1. gaseous ReF6⁺, singlet, cation of: rhenium hexafluoride: ωB97X-D3(BJ) Hirshfeld charge on the Re atom 1.19 e, Hirshfeld charge on each F atom -0.03 e
2. amorphous InGaZnO4 with 6.9 OH per nm², C atom (in C3H9Si; bonded to 3 H and Si; one of 3 alike) of the adsorbed product of the step O-H* + SiMe3(NMe2) → O-SiMe3* + HNMe2, coverage 0.86 per nm²: r2SCAN ΔSCF on r2SCAN+rVV10 geometries (remark: its lab check passed, but had no case like this; one small patch, and a learned potential made the glass; the surface is metastable, as it has a lower form; the product may have lower forms) core-level C 1s binding energy (from the vacuum level of the adsorbate-free surface, calibrated to one measured line) 288.81 eV
3. Mg-Ti co-doped wurtzite AlN with 16.7% Mg and 16.7% Ti on the cation sites, (0001) film, +3% epitaxial strain, one Al32Mg8Ti8N48 SQS supercell: DFT-LDA (remark: not checked against measurements) lattice constant a 3.263 Å, lattice constant c 4.755 Å
4. a-Si3N4 slab terminated by NH2 (4.3 nm⁻²) and NH (4.3 nm⁻²), reaction N-H* + HfI4 → N-HfI3* + HI, A = 1.16 nm² per cell: HSE06-D3(BJ)//r2SCAN+rVV10 (remark: not checked against measurements; its edge-sharing tetrahedra may be unusually reactive; one patch of a glass that a learned potential made; other bonds change too; the adsorbed by-product has given its proton to another atom; the slab has a lower form) reaction energy (from the separated reactants to the adsorbed products) -2.54 eV, desorption energy of the gaseous product 1.17 eV
5. gaseous Mg(OAc)2, name: bis(acetato)magnesium: ωB97M-V//ωB97X-D3(BJ) (remark: not checked against measurements) vertical ionization energy 11.03 eV, adiabatic ionization energy (the cation is rearranged) 9.94 eV
6. gas-phase reaction GaF3 + CH3OH → Ga(CH3O)F2 + HF: r2SCAN-D4//ωB97X-D3(BJ) reaction enthalpy at 298 K 19.3 kJ/mol
7. Li-Si co-doped wurtzite AlN with 4.17% Li and 8.33% Si on the cation sites, σ = 0, single SQS configuration, Al42Si4Li2N48: r2SCAN+rVV10 (remark: this method missed its lab check) optical permittivity perpendicular to c 4.21, optical permittivity along c 4.40
8. silicon-I, S substitutional next to Ni at an interstitial site, spin magnetic moments of 0 and 1 μB in charge states +2 and +1, respectively: r²SCAN (remark: such barriers missed their lab check, and real ones can be far lower) classical capture barrier from the configuration-coordinate curves (hole capture at charge +1) 0.03 eV, Marcus capture barrier (hole capture at charge +1) 0.05 eV
9. clean Mo(110), C atom (in C3H9Si; bonded to 3 H and Si) of the adsorbed product of the step SiMe3(NMe2) → SiMe3* + NMe2*, surface coverage 0.89 nm⁻²: r2SCAN+rVV10 (remark: the product may have lower forms) shortest bond length C-H 1.09 Å, longest bond length C-H 1.10 Å, bond length C-Si 1.90 Å, height above the adsorbate-free surface's top heavy atom 3.5 Å
10. gaseous ZrH2F2⁺, doublet, rearranged, cation of: difluorodihydridozirconium: ωB97X-D3(BJ) Hirshfeld spin population on each F atom 0.01
11. cobalt disilicide (Fm-3m, no. 225), free-standing (111) slab, 0.61 nm thick,, 6 atomic planes, both sides ending in Si 0.77 Å above the adjacent Co plane as cut, ordered O overlayer adsorbed on the upper side at 8.2 atoms nm⁻², current in the [1-21] direction at 300 K: PBEsol on rescaled r2SCAN geometries (remark: not checked against measurements) ballistic conductance per width 6.96 G₀/nm, ballistic conductance per cross-sectional area 0.879 ×10¹⁵ S/m², ratio to the bulk's ballistic conductance per area 1.07, ratio to the bulk's conductivity (at the same constant relaxation time) 0.664, ratio to the clean film's ballistic conductance (along the same crystal direction) 0.853
12. amorphous InGaO_x (In/Ga = 1/1), O atom (bonded to 2 In and 1 Ga at 1.84 to 2.20 Å), defect-free, melt-quenched sample 3: HSE06 on r2SCAN geometries (remark: such values missed their lab check; a learned potential made the glass) quadrupole coupling C_Q of ¹⁷O 5.11 MHz
13. layered hexagonal (held flat) Al0.67Sc0.33N with Y on 8.33% of the cation sites, clamped to the wurtzite phase's (0001) plane at +3% biaxial strain, one quasi-random Al28Sc16Y4N48 cell: GGA-PBEsol (remark: not checked against measurements) lattice constant a 3.433 Å, lattice constant c 4.418 Å
14. single gas-phase pair of neutral S and Mn atoms, lowest-lying state found, central collision (b = 0), energy in the centre-of-mass frame: scalar-relativistic CCSD(T) (remark: not checked against measurements) distance of closest approach (at 1000 eV) 0.466 Å, distance of closest approach (at 3000 eV) 0.3083 Å
15. amorphous In-Ga-Zn oxide (In:Ga:Zn = 2:1:2), O atom (bonded to 3 In and 1 Ga; 3.11 Å from the defect) at an O vacancy (charge 0; the missing O was bonded to 1 In, 1 Ga and 2 Zn; nearest metals Zn at 1.6 Å, Ga at 1.8 Å, Zn at 1.8 Å, In at 2.9 Å and Zn at 3.4 Å): r²SCAN (remark: such values missed their lab check; a learned potential made the glass) quadrupole coupling C_Q of ¹⁷O 2.51 MHz, field-gradient asymmetry η 0.78
16. metal stack of fcc Ir(111), 7 atomic planes of hexagonal close-packed Ti(0001), and fcc Ir(111), bottom layer first, near-coincidence cell with 16, 13 and 16 surface unit cells, strain no more than 1.8%, twist angles between neighbouring crystals' close-packed directions θ1 = 14°, θ2 = 14°, leads mutually twinned: r²SCAN (remark: this method missed its lab check; an idealized interface) work of adhesion (between the Ti and the upper Ir) 5.65 J/m²
17. amorphous Al2O3 bearing 7.2 OH per nm², with adsorbed SF4, not dissociated, surface concentration 0.90E14 cm-2: HSE06-D3//r2SCAN+rVV10 (remark: not checked against measurements; partly dissociated, with a bond stretched by over 18%; one small patch, and a learned potential made the glass; the surface is metastable, as it has a lower form; at best metastable, as a reacted form is lower in r2SCAN+rVV10) adsorption energy (negative if bound) -0.68 eV
18. interstitial O in amorphous In-Ga-Zn oxide (In:Ga:Zn = 2:3:1), at a site where it rests at charge 0 as a peroxide ion, with O bonded to Ga at 1.94 Å, In at 2.12 Å, and O bonded to Ga at 2.00 Å, In at 2.61 Å: DD-PBE0 (remark: a learned potential made the glass; not checked against measurements, and a related check on crystals missed; a single hole may be bound too weakly; one site in one model; includes a lasting rearrangement of the glass) effective correlation energy U -0.78 eV
19. hydrolytic cleavage of the yttrium–oxygen bond of the Y2O3 model compound Y(OH)F(H2O)-OY(OH)2(H2O) by H2O in an aqueous medium, extra explicit H2O: 3, medium: pure water, reaction: hydrolysis: PBE0-D3(BJ)/SMD//B3LYP-D4 (remark: this method missed its lab check; the metal has fewer neighbors than in many solids, so may react far more easily than its film; the metal may hold too few waters; ωB97M-V's barriers on metals are below measured ones; forms with a further bridge, which can be much lower, were left out) Gibbs energy barrier at 25 °C (largest rise from the reactants or any minimum reached first) 36.1 kJ/mol, log10 of the Eyring rate per bond in s⁻¹ (25 °C, in pure water) 6.5
20. r-TiO2 (rutile phase), (110) film at +1% biaxial strain, space group Imma, the ideal rutile cell's axes a ≤ b, single domain at 0 K and fixed strain: r2SCAN+rVV10 with PBEsol's Born charges and ε∞ (remark: this method missed its lab check; its symmetry isn't settled; undoped rutile TiO2 comes out much too soft) mean static permittivity 344, static permittivity normal to the film 177, static permittivity along a 195, static permittivity along b 195, static permittivity along c 640
21. ditantalum nitride (P-31m, no. 162), Li diffusing interstitially: r²SCAN (remark: not checked against measurements) migration barrier (within the (001) plane) 1.65 eV, migration barrier (in all three dimensions) 1.72 eV, solution energy at the highest saddle (against bulk Li) 5.82 eV
22. Al(CH3)ClF* dissociation to AlClF* + CH3* on Al3Ta(110)-Al: RPBE//rev-vdW-DF2 activation barrier from the adsorbed reactant 0.92 eV, energy of the transition state relative to the gas-phase reactant -0.36 eV
23. rutile tin dioxide, Mg dopant on a Sn site, charge 0, spin 1, about C2v symmetry, nucleus: Mg with 6 O at 2.01 to 2.22 Å, part of the defect, 2.22 Å from the atom with the most spin: DD-PBE0 on HSE06 geometries quadrupole coupling eQVzz/h of ²⁵Mg 7.40 MHz, net spin on the atom (in its Voronoi cell) -0.008 electrons
24. surface reaction BH2OC(CF3)(CHC(CF3)(O))(ads) → hfac(ads) + BH2(ads) on Ir(211), hfac: hexafluoroacetylacetonate: harmonic transition-state theory on RPBE//rev-vdW-DF2 (remark: a bond is so stretched that an adsorbate may be little more than its pieces; a lower path, on which other bonds change too, may exist; the barrier may be far too high, as the path may not begin at the reactant's lowest pose; further bonds break past the saddle) log10 of the forward rate constant in s⁻¹ (200 °C) 5.2, log10 of the forward rate constant in s⁻¹ (300 °C) 6.5, log10 of the forward rate constant in s⁻¹ (400 °C) 7.4